Calculations on Rh5Ni3 [Cmm2] with GGA-PBE yield a ΔHf of 0.04 eV/atom.
Calculations on MgGeO2 [P4/nmm] with r²SCAN (remark: doubtful: it includes the strain energy of another functional's geometry) yield a ΔHf of -1.76 eV/atom.
Calculations on Ta3MoS5Se3 [Cm] with r²SCAN (remark: doubtful: it includes the strain energy of another functional's geometry) yield a ΔHf of -1.01 eV/atom.
Calculations on Pb2ZnO3 [P4mm] with rev-vdW-DF2 yield a ΔHf of -1.20 eV/atom.
With MACE-MPA-0 (machine-learned potential), we obtain for AgCu7O4 [P2/m] a ΔHf of -0.46 eV/atom.
Calculations on TiHf2TaO8 [Pmmm] with r²SCAN (remark: doubtful: it includes the strain energy of another functional's geometry) yield a ΔHf of -3.45 eV/atom.
With GGA-PBE, we obtain for Ge2SbGaTe5 [P3m1] (remark: doubtful: it includes the strain energy of another functional's geometry) a ΔHf of -0.11 eV/atom.
Calculations on an ultrathin sheet of GaSbSe3 with RPBE yield a ΔHf of -0.30 eV/atom.
Calculations on Pt2Hg3Sn [R3m] with PET-MAD-S 1.6 (machine-learned potential) yield a ΔHf of -0.14 eV/atom.
Calculations on PbCaTi2O6 [I-42m] with GGA-PBEsol yield a ΔHf of -2.79 eV/atom.
Calculations on NbW3S8 [Pmm2] with rev-vdW-DF2 yield a ΔHf of -1.02 eV/atom.
Calculations on Pb4C3Ge [P3m1] with rev-vdW-DF2 yield a ΔHf of 1.26 eV/atom.
With r²SCAN+rVV10, we obtain for In3GaBi4 [P-43m] (remark: doubtful: it includes the strain energy of another functional's geometry) a ΔHf of -0.01 eV/atom.
With optB88-vdW, we obtain for WReS4 [P-3m1] (remark: doubtful: it includes the strain energy of another functional's geometry) a ΔHf of -0.72 eV/atom.
With PET-OMat-S (machine-learned potential), we obtain for Sn5Zn3S7Se [P3m1] a ΔHf of -0.46 eV/atom.
Calculations on RuCoAl2 [P4mm] with GGA-PBE yield a ΔHf of -0.60 eV/atom.
With PBE+U, we obtain for HgCoMn4O8 [F-43m] a ΔHf of -1.65 eV/atom.
With SCAN, we obtain for CuCo3 [P4/mmm] (remark: doubtful: it includes the strain energy of another functional's geometry) a ΔHf of 0.04 eV/atom.
With LAK, we obtain for TiSiO4 [P-421m] a ΔHf of -3.04 eV/atom.
With PW91, we obtain for HfTaNbC3 [P-3m1] (P-3m1 atomic arrangement with 33% mixed pairs) (remark: doubtful: it includes the strain energy of another functional's geometry) a ΔHf of -0.83 eV/atom.
With SCAN, we obtain for K4Sb3Br3 [Cm] (remark: doubtful: it includes the strain energy of another functional's geometry) a ΔHf of -1.08 eV/atom.
With PBE+D3(BJ), we obtain for MgPbO2 [P4mm] a ΔHf of -1.69 eV/atom.
With PET-MAD-S 1.6 (machine-learned potential), we obtain for InGaAl8P10 [Cm] a ΔHf of -0.67 eV/atom.
Calculations on InAlPAs [Pmm2] with GGA-PBEsol yield a ΔHf of -0.34 eV/atom.